r²SCAN predicts that Y6TaNbO14 (C2/m) (remark: doubtful: it includes the strain energy of another functional's geometry) has an excess enthalpy over a mechanical mixture of Cmcm Y$_3$TaO$_7$ and Cmcm Y$_3$NbO$_7$ of 0.020 meV atom⁻¹.